Formula & System & Method & Length of the new O-H bond in the product [Å] \\
\hline
hydroxylated α-quartz SiO$_{2}$(0001) with 9.7 geminal silanols per nm² & etch step (*O)Si(OH)3 + HCOOH(g) → *OH + Si(OCHO)(OH)3(g) (HCOOH breaking the last Si-O back bond; once the site has reacted with 1 H2O), 1.44 nm² surface cell & r²SCAN+rVV10 & 0.98 \\